DFT results

Q: What does GFN1-xTB (tight binding) give for the niobium tungsten molybdenum selenide NbW2MoSe8 (Pmm2)?
A: The compression modulus is 51 GPa.